Simulation summary

interstitial H near the interface of SiO2 on Si0.75Ge0.25(110) strained to Si, 2.2 Å into the Si0.75Ge0.25 from interface 1, bonded to 2 Si at charge +1, bonded to 1 Si at charge -1 | HSE06 hybrid DFT (remark: one site in one model; this method missed its lab check; includes rebonding) | vertical CTL from q = +1 to q = 0 with respect to the Si$_{0.75}$Ge$_{0.25}$ VBM: 1.00 eV | relaxation energy after the vertical transition from charge +1 to 0: 0.66 eV | vertical CTL from q = 0 to q = +1 with respect to the Si$_{0.75}$Ge$_{0.25}$ VBM: -0.12 eV | relaxation energy after the vertical transition from charge 0 to +1: 0.46 eV | configuration coordinate displacement ΔQ for the +1/0 transition: 13.1 amu^½ Å
Cu on Si's site near the interface of pseudomorphic Si0.75Ge0.25 on Si(001), 2.0 Å into the Si0.75Ge0.25 from interface 1, at a site bonded to 4 Si | HSE06 hybrid DFT (remark: one site in one model) | vertical CTL from q = 0 to q = -1 with respect to the Si$_{0.75}$Ge$_{0.25}$ VBM: 0.31 eV | relaxation energy after the vertical transition from charge 0 to -1: 0.10 eV | configuration coordinate displacement ΔQ for the 0/-1 transition: 1.9 amu^½ Å